Computed values

1. a-InZnO (In:Zn = 1:1), Zn atom (bonded to 4 O at 1.92 to 2.03 Å) (the higher in coupling of 2 such), defect-free, melt-quenched sample 3: r²SCAN (remark: such values missed their lab check; a learned potential made the glass) ⁶⁷Zn C_Q 20.2 MHz, quadrupole asymmetry parameter η 0.60
2. w-AlN:Lu with Lu at 50% of cation sites, relaxed lattice parameters and positions (zero stress), one Al24Lu24N48 SQS, no configurational averaging: r²SCAN (remark: the same calculation in r2SCAN+rVV10 missed its lab check) kt² 24.5 %
3. reaction Ru(chd)(CO)3* → Ru(cyclo[CH2CHCHCHCHCH])(CO)3* + H* on Ru(0001) precovered with 1.3 chd per nm², 1.59 nm² cell, chd: 1,3-cyclohexadiene: harmonic transition-state theory on r²SCAN+rVV10//rev-vdW-DF2 (remark: the same calculation in rev-vdW-DF2 missed its lab check on clean surfaces' barriers; the search may have missed a lower arrangement of the layer; may be too fast, as any rise to the separated fragments isn't counted) log₁₀ of the forward rate constant kf (s⁻¹) at 200 °C 8.8, log₁₀ of the forward rate constant kf (s⁻¹) at 300 °C 9.8, log₁₀ of the forward rate constant kf (s⁻¹) at 400 °C 10.5, log10 of the reactive sticking coefficient at 300 °C, neglecting site blocking by the layer 0.0
4. non-crystalline In–Ga–Zn oxide with [In]:[Ga]:[Zn] = 1:3:6, Ga atom (neighbours O at 1.84, 1.86 and 1.90 Å; H at 1.53 Å; nearest metal Zn at 2.99 Å; 1.53 Å from the defect) at an O vacancy holding two H (charge 0; as two H on metals; the missing O was bonded to 1 In, 1 Ga and 1 Zn; nearest metals Ga at 2.2 Å, Zn at 2.2 Å, In at 2.3 Å, Zn at 3.3 Å and Zn at 3.5 Å): HSE06 on r²SCAN geometries (remark: such values missed their lab check; a learned potential made the glass) ⁷¹Ga quadrupole coupling constant (C_Q) -29.8 MHz, quadrupole asymmetry parameter η 0.39
5. aqueous hydrolysis of the silicon–nitrogen bond by H2O in silicon nitride modeled as the SiH(OH)2-NHSiH3 cluster, direct mechanism in pure water, no adduct, 3 extra explicit H2O: r²SCAN-D4/SMD//B3LYP-D4 (remark: this method missed its lab check; the change with temperature is unreliable; ωB97M-V's Si-N barriers are far below those from measured etch rates) common logarithm of the transition-state theory (TST) rate per bond per second in pure water at 80 °C 1.2, common logarithm of the transition-state theory (TST) rate per bond per second in pure water at 160 °C 2.0
6. gas-phase dissociation AlH2(NMe2) → AlH(NMe2) + H: B2GP-PLYP-D3(BJ)//ωB97X-D3(BJ) (remark: not checked against measurements) bond dissociation energy (BDE) at 0 K 3.57 eV
7. Cu in place of one Si atom in the top plane of the Si-terminated ZrSi2(021) surface, axes c < a < b: RPBE on rescaled rev-vdW-DF2 geometries (remark: the same calculation in rev-vdW-DF2 missed its lab check on pure metals; reference state: run without spin, though it may be magnetic) segregation energy E_seg with respect to the same type of site at a depth of 5.6 Å (negative if this site is favoured) 0.09 eV
8. *Mo(C2H5)Cl3 → *Mo(C2H4)Cl3 + *H over Mo(110): RPBE//rev-vdW-DF2 (remark: this method puts whole depositions too far uphill; a bond is so stretched that an adsorbate may be little more than its pieces) reaction energy for separately adsorbed reactants and products -0.49 eV
9. a shorted capacitor of wurtzite AlN (0001) between Pt(111) electrodes, 12 cation planes thick, fcc Pt strained to fit the film, abrupt single-domain model: r²SCAN+rVV10 (remark: the same calculation in HSE06 missed its lab check; an electrode reconstructed) n-type SBH (polarization away from the interface) 3.48 eV, electron barrier Φe at the interface with positive bound polarization charge 3.42 eV, Schottky barrier for holes ΦBp (P away from the contact) 1.44 eV, EF − EV at the interface that the polarisation points towards 1.51 eV
10. titanium(III) nitride [No. 225], free-standing 0.57 nm diameter [110] nanowire, 8-atom Ti4N4 repeat unit: r²SCAN (remark: magnetic here, unlike the bulk, perhaps spuriously) largest local magnetic moment on any atom 0.67 Bohr magnetons, minimum local magnetic moment (negative if antiparallel to the largest) -0.67 Bohr magnetons, signed sum of atomic magnetic moments in the 8-atom cell 0.00 Bohr magnetons
11. otherwise H-terminated 4H-SiC(000-1) with bilayer steps, reaction SiH4(g) → SiH3* + H* (dissociative adsorption) at two neighbouring atoms of a step's edge (bare Si and bare Si), A = 2.62 nm² per surface cell: r²SCAN+rVV10 (remark: its electronic state is in doubt) transition-state interatomic distance of the Si–Si bond made in the reaction 3.01 angstrom, R(H-Si) in the transition-state geometry, new bond 2.43 angstrom, transition-state interatomic distance of the Si–H bond broken in the reaction 1.53 angstrom, lower bound on the imaginary frequency of the transition state 131 cm^-1
12. bare W(100), one impact of a neutral 15 eV He atom, incident along the normal, on a line that passes 0.19 Å from W 1.5 Å below the top and 0.21 Å from W 4.7 Å below the top, slab at 0 K, depths below the host's highest atom, negative above it: r²SCAN molecular dynamics (remark: one trajectory, not a mean) depth of the incident particle at 14.7 fs 0.41 angstrom, depth of the incident particle at 18.3 fs -0.10 angstrom, depth of the incident particle at 23.8 fs -1.23 angstrom, depth of the incident particle at 26.4 fs -1.80 angstrom, depth of the incident particle at 28.9 fs -2.38 angstrom, depth of the incident particle at 33.9 fs -3.53 angstrom
13. InGaZnO4 in the amorphous state, Ga atom (with a share of the trapped electrons; neighbours O at 1.88, 1.89 and 1.92 Å; nearest metal In at 2.74 Å; 1.74 Å from the defect) at an O vacancy (charge 0; the missing O was bonded to 1 In, 1 Ga and 2 Zn; nearest metals In at 1.7 Å, Ga at 1.7 Å, Zn at 2.4 Å, Zn at 2.8 Å and In at 3.6 Å): r²SCAN (remark: a learned potential made the glass) defect-induced increase in the s-electron population of the atom's sphere 0.10
14. β-Si3N4(0001) with 6.0 NH2/nm² and 6.0 NH/nm², band of the symmetric Hf-O stretch of O bonded to C and Hf (one mode per cell) at the reacting site after the step N-H* + Hf(OMe)4 → N-Hf(OMe)3* + MeOH, in-plane cell area of 1.5 nm²: GGA-PBEsol (remark: such values missed their lab check in r2SCAN+rVV10; the product may have lower forms; less sure, as it couples to atoms that were held) band position (harmonic approximation) 474 cm^-1
15. amorphous In-Ga oxide (In:Ga = 1:1), 36 In atoms, defect-free, quenched sample 2: r²SCAN (remark: not checked against measurements; a learned potential made the glass) average initial-state chemical shift in In 1s binding energy for the 13 sites that are 5-fold coordinated by oxygen, referenced to the mean over all indium sites 0.11 eV, average initial-state chemical shift in In 1s binding energy for the 23 sites that are 6-fold coordinated by oxygen, referenced to the mean over all indium sites -0.06 eV
16. non-crystalline In–Ga–Zn oxide with [In]:[Ga]:[Zn] = 3:2:1, In atom (bonded to 5 O; to 6 O without the defect; 2.59 Å from the defect) at an O vacancy (charge +2; the missing O was bonded to 4 In; nearest metals In at 2.4 Å, In at 2.6 Å, In at 2.6 Å, In at 2.7 Å and Ga at 3.8 Å): LAK on r²SCAN geometries (remark: such values missed their lab check, which had only other elements; a learned potential made the glass) C_Q (e²qQ/h) of ¹¹⁵In -314 MHz